Simulation summary

r2SCAN+rVV10 run on monoclinic ZrO2, space group P21/c, doped with potassium (6.25% of cation sites) and containing 4.69% compensating oxygen vacancies, zero pressure, one Zr30K2O61 SQS (remark: not checked against measurements; a more distorted form of the stress-free polar phase is lower) finished: energy difference from the polar Pca2_1 phase, E − E(Pca2_1) = -19.7 meV per formula unit
rev-vdW-DF2 run on (101)-oriented alpha-cristobalite SiO2 with 4.9 Q3 Si-OH surface sites per nm², band of the Hf-O stretch of OH bonded to Hf (mixed with the bend of OH bonded to Hf; the 3rd highest in wavenumber of 3 such; 2 modes per cell) at the reacting site before the step Hf-O-H* + TiCl4 → Hf-O-TiCl3* + HCl (earlier: HfCl4 binds at O-H and loses Cl as HCl, then H2O replaces the grafted group's Cl with OH, releasing HCl (three times)), 1.6 nm² per periodic cell (remark: such values missed their lab check in r2SCAN+rVV10) finished: ω_harm (intensity-weighted mean) = 531 1/cm
r2SCAN run on wurtzite CdSe (P63mc) with Ga on 6.25% of the Cd sites (1.1×10²¹ cm⁻³), periodic array of neutral dopants, at the undoped r2SCAN+rVV10 lattice (remark: the same calculation in HSE06 missed its lab check) finished: spin–orbit coupling (SOC) correction to the optical mass for rigid-band filling of the pure host to the same electron density = 0.0 %
LAK ΔSCF on r2SCAN geometries run on amorphous indium gallium zinc oxide with an atomic ratio of In:Ga:Zn = 1:3:6, Zn atom (neighbours O at 1.94, 1.97 and 2.05 Å; H at 1.62 Å; nearest metal Ga at 3.10 Å; 1.62 Å from the defect) at an O vacancy with one H 3.6 Å away (charge -1; as H on metal; the missing O was bonded to 4 Zn; the metals nearest to the vacant site are Zn at 1.6 Å, In at 1.6 Å, Zn at 1.9 Å, Zn at 3.3 Å and Zn at 3.5 Å) (remark: not checked against measurements; a learned potential made the glass; metals trap two of the electrons, and in HSE06 such forms are almost never as stable as charge +1; without the cell's charged background, about 0.2 eV higher per unit of positive charge) finished: core-electron binding energy shift ΔCEBE of Zn 2p from the Zn mean in the defect-free film = -0.17 eV